Calculated properties

## amorphous SrTiO3, reaction Ti-O + H2O → Ti-OH + H-O of one molecule with one Ti-O bond, at one 1.76 Å bond picked for a low transition state, with the attacked Ti bonded to 5 O, and the leaving O to 1 Ti and 2 Sr at angles of 96° and 141° to the bond, in the product
r²SCAN+rVV10 results
remark: a learned potential made the glass; other bonds change too; the attacked bond doesn't fully break
distance of the departing oxygen atom from the attacked titanium atom: 2.09 Å
distance of the molecule's oxygen atom from the attacked titanium atom: 2.11 Å
interatomic distance between the reacting molecule's O and the migrating H: 2.53 Å
distance between the leaving O and the transferred H: 0.98 Å

## TiO2 with an amorphous structure, reaction Ti-O + H2O → Ti-OH + H-O of one molecule with one Ti-O bond, in the product state for one representative 1.92 Å Ti–O bond, attacked Ti initially coordinated by 6 O, leaving O by 3 Ti at 97° and 155° to that bond
r²SCAN+rVV10 results
remark: a learned potential made the glass; other bonds change too; the attacked bond doesn't fully break
distance of the departing oxygen atom from the attacked titanium atom: 2.08 Å
distance of the molecule's oxygen atom from the attacked titanium atom: 1.94 Å
interatomic distance between the reacting molecule's O and the migrating H: 3.24 Å
distance between the leaving O and the transferred H: 0.98 Å